| crystal | theory | remark | highest zone-center phonon [cm⁻¹] |
|---|---|---|---|
| C15 Co$_2$La | optB88-vdW | without LO-TO splitting | 198 |